DFT results

ordered Si1.5Ge0.5C in Cc; DFT-PBEsol; lattice constant a: 5.798 Å; lattice constant b: 10.08 Å; lattice constant c: 5.719 Å; density: 3.794 g/cm³; mean distance to the nearest neighbour: 1.978 Å; β of the conventional cell: 108.6 °
Cs2MnTe2 in C2/c, substitutional Ag impurity at the Mn site (Ag_Mn), sublattice concentration 1/6; DFT-r2SCAN; lattice constant a: 10.75 Å; lattice constant b: 15.42 Å; lattice constant c: 7.231 Å; mean distance from the doped site to its 4 nearest neighbours: 2.852 Å; change in volume per atom: 0.258 %
chalcopyrite AgInTe2; DFT-PBE; lattice constant a: 6.568 Å; lattice constant c: 13.00 Å; density: 5.662 g/cm³; mean distance to the nearest neighbour: 2.823 Å; shortest distance between two atoms: 2.812 Å [expt.: a = 6.419, c = 12.59 Å (chalcopyrite), density 6.12 g/cm³ (chalcopyrite, X-ray)]
alpha-SSn, substitutional Pb impurity at the Sn site (Pb_Sn), sublattice concentration 1/16; DFT-r2SCAN; lattice constant a: 11.42 Å; lattice constant b: 3.968 Å; lattice constant c: 4.539 Å; mean distance from the doped site to its 3 nearest neighbours: 2.769 Å; change in volume per atom: 0.437 %